compound, symmetry, method, theoretical minimum vertical gap between the valence and conduction bands [eV]
AgCuZnGeTe4, I-4, HSE, 1.01